DD-PBE0 on HSE06 geometries gives a vacancy of C next to a vacancy of Si in 4H-SiC (P63mc) (4H polytype, charge 0, spin 1, on the hexagonal site of Si and the quasi-cubic site of C, about Cs symmetry, nucleus: C with 4 Si at 1.88 to 1.91 Å, 2.97 Å from the atom with the most spin, mean of 2 alike) (remark: the ground state is unsure) an isotropic ¹³C hyperfine coupling constant of 6.27 MHz, a ¹³C anisotropic hyperfine parameter b (A∥ = a + 2b) of 1.59 MHz and a net spin within the atom's Voronoi cell of 0.029 electrons.

optB88-vdW//r2SCAN+rVV10 predicts that the reaction [C2H3O2]* + HfCp(OMe)3 → OMe* + [C2H3O2]Hf(C5H5)(OMe)2 (HfCp(OMe)3 = (cyclopentadienyl)trimethoxohafnium) at a full inhibitor layer of acetic acid (bound by AcOH + OH* → C2H3O2* + H2O; 3.4 per nm²) on amorphous SiO2 with 4.1 OH per nm² (1.45 nm² cell) (remark: not checked against measurements; one patch of a glass that a learned potential made; the slab has a lower form) has a ΔE‡ relative to the separated reactants of -0.23 eV, a surface reaction barrier starting from the adsorbed state of 0.80 eV, a reaction energy before product desorption, relative to the separated reactants of -1.54 eV and an E(separated products) − E(separated reactants) of -0.36 eV.

r2SCAN+rVV10 predicts that the reaction Ta(NMe2)5 → Ta(NMe2)4* + NMe2* (Ta(NMe2)5 = pentakis(dimethylamido)tantalum) at a full inhibitor layer of butanethiol (bound by BuSH → C4H9S* + ½ H2; 6.1 per nm²), less one molecule per cell, on bare Cu(111) (1.48 nm² cell) (remark: not checked against measurements; a product has no bond to the surface, and might desorb; a surface atom is drawn up, over an unknown barrier) has a reaction energy before product desorption, relative to the separated reactants of 2.18 eV.

one-shot HSE06 on r2SCAN+rVV10 orbitals and geometries gives a freestanding (101)-oriented ZrO2 thin film 8 cation layers thick, cut from the ferroelectric orthorhombic Pca2_1 phase (bulk P along [001], H2O surface density of 5 per 37 Å² on each of the two faces) (remark: not checked against measurements; includes the effect of the field from its faces' net charge; it may have no barrier to the lower form; only metastable) a surface excess energy per unit area relative to the parent crystal and gaseous H2O at 0 K, averaged over both sides of -0.336 J/m² and an E_form from bulk monoclinic P21/c and free molecular H2O at 0 K of -35.0 meV per cation.

PBEsol ΔSCF on r2SCAN+rVV10 geometries predicts that a C atom (in C2H3O; bonded to O and C, and to Ru of the surface) of reacted MeCHO (split into C2H3O (on Ru) and H (on Ru)) on clean Ru(0001) (surface concentration Γ = 0.99 nm⁻²) (remark: other products may be lower) has an EB(C 1s) (EF = 0, calibrated to one experimental line) of 285.33 eV.

r2SCAN+rVV10 predicts that an unsupported (11-20) slab of corundum-type α-Al2O3 (space group R-3c) containing 6 cation layers (indices for (a, b, c) = (4.8, 4.8, 13.0) Å, substitutional NH on O sites, 2 per 36 Å² on each side) (remark: not checked against measurements) has a ⟨dM–O⟩ for surface μ_4-O of 1.95 Å and an average Bader charge of surface O_4c of -1.69 e.

HISS predicts that the complex formed by an O-site vacancy and an interstitial H atom in monoclinic Ga2O3 (O site surrounded by 4 Ga atoms averaging 2.01 Å away, m_tot(q = +3) = 0 μB, m_tot(q = +2) = 1 μB, q = +2 not in its ground-state configuration) (remark: one charge is never the lowest (negative U); the pair isn't bound at some charges; this method missed its lab check) has a (3+/2+) defect level above the top of the valence band of 4.38 eV and a (3+/2+) defect level below the bottom of the conduction band of 1.01 eV.

DFT (PBEsol) predicts that V_Zr–V_Si complex in Zr2Si (I4/mcm) (remark: the same calculation in r2SCAN missed its lab check on diffusion in compounds; its lowest form is 2 × Si vacancy plus Si on Zr's site) has an activation energy for migration along [001] of 1.01 eV and an Ea of diffusion along [001], formation energy included, stoichiometric material at 300 °C of 6.56 eV.

HSE06 hybrid DFT predicts that NbCoSi (Pnma) (r2SCAN-relaxed structure, b < a < c) has an areal ballistic conductance for transport normal to the (111) plane of 0.177 ×10¹⁵ S/m².

HSE06 ΔSCF on r2SCAN+rVV10 geometries gives a C atom (in C5H3F6O2; bonded to H, O and 2 C) of reacted hexafluoroacetylacetone (enol) (turned into C5H3F6O2 (with H from the slab, on Si)) on dimerized (100) surface of Si0.5Ge0.5 with (2×1) periodicity and one hydrogen atom adsorbed on each dimer atom (surface concentration Γ = 0.82 nm⁻²) (remark: its lab check passed, but had no case like this; one random arrangement of the alloy; other products may be lower) a C 1s core-electron binding energy (CEBE) from the adsorbate-free substrate's vacuum level on a scale anchored to one measured line of 292.08 eV.

HSE06 on r2SCAN geometries gives an O atom (bonded to 2 In and 2 Zn at 1.92 to 2.13 Å) in amorphous In-Zn oxide (In:Zn = 1:1) (defect-free, quenched sample 2) (remark: such values missed their lab check; a learned potential made the glass) a ¹⁷O QCC (C_Q) of 1.60 MHz.

rev-vdW-DF2 gives the H-transfer step from adsorbed SiHF2 to the Ir(111) surface, SiHF2* → SiF2* + H* (remark: this method missed its lab check; the saddle is mainly another motion than the bond's breaking) an ETS − EIS, with the adsorbed reactant as initial state of 0.05 eV.

LAK on r2SCAN geometries gives a Ga atom (bonded to 4 O; 2.89 Å from the defect) at interstitial H (charge -1; as H on metal; nearest metals Ga at 1.6 Å, Zn at 1.8 Å, Zn at 2.5 Å, Ga at 2.6 Å and Zn at 2.7 Å) in a-InGaZnO4 cooled at a rate of 3 × 10¹² K/s (remark: such values missed their lab check; a learned potential made the glass; usually not the lowest form at this charge) a ⁷¹Ga quadrupolar coupling constant C_Q of -12.5 MHz.

CCSD(T)//ωB97X-D3(BJ) predicts that the gas-phase reaction e + GeH2Br2 → GeH2Br + Br⁺ + 2e (remark: not checked against measurements) has a thermochemical threshold at 0 K of 15.10 eV.

transition-state theory on rev-vdW-DF2//r2SCAN+rVV10 predicts that the reaction H2 → H* + H* (opening one of the surface's Si-Si bonds) on Si(100) (2×1) reconstructed surface with every dimer atom capped by one H (cell footprint 1.18 nm², gas pressure set to 10 Pa) (remark: r2SCAN+rVV10 missed its lab check on barriers) has a log10(r_net / s⁻¹) per site at 150 °C, competing reactions neglected of -25.8, a log10(r_net / s⁻¹) per site at 250 °C, competing reactions neglected of -20.3, a log10(r_net / s⁻¹) per site at 350 °C, competing reactions neglected of -16.5 and a log10(r_net / s⁻¹) per site at 450 °C, competing reactions neglected of -13.8.

r2SCAN-D4//ωB97X-D3(BJ) predicts that the gas-phase dissociative electron attachment e⁻ + IrCp(CO)(py) → IrCp(py)⁻ (rearranged) + CO (py: pyridine) (remark: not checked against measurements) has a thermochemical threshold at 0 K of 1.39 eV.